According to AFQMC on the volume (against r2SCAN), AlCs₂F₆Li (space group No. 164) has a correction by AFQMC to the volume of -1.6 %.